First-principles data

ωB97M-V/SMD//B3LYP-D4 with no outer waters predicts that [AsO2(H3SiO4)2]- in aqueous media (tetrahedral, singlet, ligand bound by 2 O, protonated at O ×6; ligand, in any protonation state: silicate) has a lowest Wiberg bond order from As to the ligand's O of 0.65, a greatest As–O bond order (Wiberg) to the ligand of 0.67, a lowest As–oxo Wiberg bond index of 1.03 and a highest WBI among the As–oxo bonds of 1.19.